Q: What does HSE06 on r2SCAN geometries give for an O atom (bonded to 1 In and 2 Ga; to 1 In, 2 Ga and 1 Zn without the defect; 3.81 Å from the defect) at interstitial H (charge -1; as a hydroxyl; nearest metals Ga at 2.4 Å, Ga at 2.4 Å, Zn at 2.5 Å, In at 3.1 Å and In at 3.2 Å) in a-InGaZnO4 (cooling rate 3 K/ps) (remark: such values missed their lab check; a learned potential made the glass; metals trap two of the electrons, and in HSE06 such forms are almost never as stable as charge +1; includes a lasting rearrangement of the glass; the sign means little, as η is near 1)?
A: The ¹⁷O NMR quadrupolar coupling parameter C_Q is 4.39 MHz.